According to the study of doping limits (r²SCAN, against HSE06's band edges), CuMg2GaSe4 (I-42m) has a p-type doping limit above the valence-band top of 0.61 eV, a n-type doping limit below the conduction-band bottom of 0.57 eV and a lower doping limit of 0.57 eV. According to the study of doping limits (r²SCAN+rVV10, against HSE06's band edges), CuMg2GaS4 (Pmn21, no. 31) has a p-type doping limit above the valence-band top of 0.73 eV and a n-type doping limit below the conduction-band bottom of 0.96 eV. According to the study of doping limits (r²SCAN+rVV10, against HSE06's band edges), Pb3(BO3)2 (C2/m, no. 12) has a p-type doping limit above the valence-band top of 0.68 eV. At the the study of doping limits (r²SCAN, against HSE06's band edges) level, InSbO4 (P2/c, no. 13) shows a p-type doping limit above the valence-band top of 1.95 eV and a n-type doping limit below the conduction-band bottom of -1.25 eV. At the the study of doping limits (r²SCAN, against HSE06's band edges) level, K2Zn3SiP4 (Ibam, no. 72) shows a p-type doping limit above the valence-band top of 0.08 eV and a n-type doping limit below the conduction-band bottom of 0.21 eV. At the the study of doping limits (r²SCAN, against HSE06's band edges) level, NaSbO2 (C2/c, no. 15) shows a p-type doping limit above the valence-band top of 0.85 eV and a n-type doping limit below the conduction-band bottom of 0.17 eV. At the the study of doping limits (r²SCAN+rVV10, against HSE06's band edges) level, ordered Cd0.75Zn0.25Te (I-42m, no. 121) shows a p-type doping limit above the valence-band top of -0.34 eV and a n-type doping limit below the conduction-band bottom of -0.09 eV. At the the study of doping limits (r²SCAN, against HSE06's band edges) level, layered perovskite NaLaTiO4 shows a p-type doping limit above the valence-band top of 1.71 eV. At the the study of doping limits (r²SCAN, against HSE06's band edges) level, BaAl2Ti2O8 (P-3, no. 147) shows a p-type doping limit above the valence-band top of 2.44 eV. At the the study of doping limits (r²SCAN+rVV10, against HSE06's band edges) level, kesterite Ag2ZnSnTe4 shows a p-type doping limit above the valence-band top of -0.04 eV and a n-type doping limit below the conduction-band bottom of 0.28 eV. At the the study of doping limits (r²SCAN, against HSE06's band edges) level, CuGeAsS (Cc) shows a p-type doping limit above the valence-band top of -0.11 eV, a n-type doping limit below the conduction-band bottom of 0.45 eV and a lower doping limit of -0.11 eV. According to the study of doping limits (r²SCAN, against HSE06's band edges), CaPrAlO4 (Cmcm, no. 63) has a p-type doping limit above the valence-band top of 1.44 eV, a n-type doping limit below the conduction-band bottom of 0.26 eV and a lower doping limit of 0.26 eV.